Simulation summary

We ran DFT-HSE06 on substitutional Mn on the Mo site in β-MoSi₂ (space group #180) (1 of 9 replaced) (remark: doubtful: the moment doesn't fit the electron count, so bands are partly filled on this k-mesh) and found that its theoretical widest DOS gap near the Fermi level EF is 0.209 eV, its theoretical E_LUMO − E_HOMO is 0.000 eV, its total magnetization of the cell is 1.75 Bohr magnetons and its largest atomic spin magnetic moment is 2.828 Bohr magnetons.
We ran PBEsol+U on substitutional Au on the Cu site in CuF₆Pb (space group #2) (1 of 4 replaced) (remark: doubtful) and found that its theoretical widest DOS gap near the Fermi level EF is 0.697 eV.
We ran optB86b-vdW on a 2D sheet of Mo₂Nb₂O₁₁ (space group #166) (1 monolayer) and found that its theoretical VBM–CBM gap is 2.38 eV.
We ran DFT-r2SCAN on CaNi4Ga6 (space group P-6m2) and found that its K0 is 118 GPa.